Calculated properties

rev-vdW-DF2//r2SCAN+rVV10 gives the removal of one surface atom as Ru(g) on initially unpassivated ruthenium (101̄0) surface with nitrogen adsorbed to an areal density of 13.1 atoms/nm² (0.92 nm² surface cell) (remark: not checked against measurements; a rebuilt layer, which a real surface needn't reach; an upper bound; r2SCAN+rVV10's magnetism here may be an artefact) an energy required for removal at the least strongly held site found, any ligands being taken from the surface of 7.60 eV.